DFT results

formula & symmetry & case & theory & result \\
\hline
(111)-oriented ScRhAu$_{2}$ surface & P4/mmm, No. 123 & top layer ScRhAu$_{2}$, then ScRhAu$_{2}$ & r2SCAN meta-GGA & displacement of surface scandium atoms away from the middle of the slab -0.07 Å; displacement of surface rhodium atoms away from the middle of the slab -0.11 Å; displacement of surface gold atoms away from the middle of the slab 0.08 Å \\
(013)-oriented Ba$_{2}$La(CO$_{3}$)$_{3}$F surface & P2$_{1}$/m, No. 11 & top layer F, then 4 O & r2SCAN meta-GGA & displacement of surface fluorine atoms away from the middle of the slab -0.34 Å \\